[r²SCAN+rVV10] K2Sb2Se5 (P-1): Bader volume averaged over K sites = 23.3 Å³, Bader volume averaged over Sb sites = 28.3 Å³, Bader volume averaged over Se sites = 35.4 Å³
[r²SCAN+U+rVV10] RbCuAuCl6 (P1): Bader volume averaged over Rb sites = 28.6 Å³, Bader volume averaged over Cu sites = 13.8 Å³, Bader volume averaged over Au sites = 20.7 Å³, Bader volume averaged over Cl sites = 29.9 Å³
[r²SCAN+rVV10] vacancy-ordered double perovskite Rb2TiBr6: Bader volume averaged over Rb sites = 28.0 Å³, Bader volume averaged over Ti sites = 9.0 Å³, Bader volume averaged over Br sites = 35.9 Å³
[r²SCAN] Zn6P5 (R-3c): Bader volume averaged over Zn sites = 13.2 Å³, Bader volume averaged over P sites = 21.8 Å³
[r²SCAN] intermetallic TiV2 (I4/mmm): Bader volume averaged over Ti sites = 12.7 Å³, Bader volume averaged over V sites = 16.8 Å³
[r²SCAN] Cr2Te3 (chromium telluride) (P-31c): Bader volume averaged over Cr sites = 12.4 Å³, Bader volume averaged over Te sites = 34.6 Å³
[r²SCAN] intermetallic Cu2Ag3 (C2/m): Bader volume averaged over Cu sites = 12.1 Å³, Bader volume averaged over Ag sites = 16.9 Å³
[r²SCAN] KZn(BH4)Cl2 (P21/m): Bader volume averaged over K sites = 22.5 Å³, Bader volume averaged over Zn sites = 12.4 Å³, Bader volume averaged over B sites = 4.1 Å³, Bader volume averaged over H sites = 11.5 Å³, Bader volume averaged over Cl sites = 32.8 Å³